[DFT-r2SCAN] HoCuSi (10-10) (P6_3/mmc), terminated by a half layer of Ho, with CuSi beneath: Ho surface-atom displacement along the outward normal, referenced to the slab center = -0.15 Å
[r²SCAN+rVV10] Pt0.619Hf0.381Se2 (P-3m1), random substitutional alloy: ΔH_f = -0.8 eV per atom
[DFT-r2SCAN] YZn3 (Pnma), (001) surface, ending in Y over Zn: Y surface-atom displacement along the outward normal, referenced to the slab center = -0.06 Å
[r²SCAN+rVV10 with HSE06 band edges] GaSe (gallium selenide) (C2/m), Cl_Se defect, 4i site at (0.04, 0, 0.33), under the growth conditions most favorable for the defect: defect formation energy ΔH_D,q (q = +1, E_F = E_V) = -0.19 eV, defect formation energy ΔH_D,q (q = 0, E_F = E_V) = 1.46 eV, defect formation energy ΔH_D,q (q = -1, E_F = E_V) = 2.85 eV, defect formation energy ΔH_D,q (q = -2, E_F = E_V) = 5.38 eV, defect formation energy ΔH_D,q (q = -3, E_F = E_V) = 7.42 eV
[DFT-r2SCAN] MgAg2Zn (Fm-3m), (111) surface, ending in half a plane of Ag over Zn: E_vac − E_F = 4.2 eV
[r²SCAN+rVV10 with HSE06 band edges] ZnBr2 (zinc bromide) (I4_1/acd), Vac_Zn defect, in the growth limit that most favours this defect: defect formation energy ΔH_D,q (q = +2, E_F = E_V) = 3.13 eV, defect formation energy ΔH_D,q (q = +1, E_F = E_V) = 2.90 eV, defect formation energy ΔH_D,q (q = 0, E_F = E_V) = 3.73 eV, defect formation energy ΔH_D,q (q = -1, E_F = E_V) = 5.17 eV, defect formation energy ΔH_D,q (q = -2, E_F = E_V) = 7.04 eV
[r²SCAN with HSE06 band edges] Ca5Ge3O11 (P-1), F_O defect, 2i site at (0.29, 0.99, 0.1), under the growth conditions most favorable for the defect: defect formation energy at mid-gap = 0.38 eV
[r²SCAN+rVV10] C12H10N2O4SZn (010) (C2/c), terminated by 2 O, with S, 2 O, a half layer of H, Zn, C2H2, C2N2 and C4H2 beneath, from the bulk band edges: electron affinity χ = 6.2 eV